monoclinic Mn3NiTe4 in P2/m, No. 10, antimony-for-tellurium substitution (next to 5 Mn and 1 Ni), x_Sb = 6.25%; DFT (PBE); a-axis lattice constant: 5.721 angstrom; b: 4.106 angstrom; lattice parameter c: 7.253 angstrom; average distance from the dopant site to its 6 nearest neighbors: 2.760 angstrom; relative change in volume per atom: -0.655 %
trigonal GeSi2 in P-3m1, No. 164; DFT (PBEsol); calculated largest energy gap near the Fermi level: 0.301 eV; calculated energy gap between occupied and unoccupied states: 0.301 eV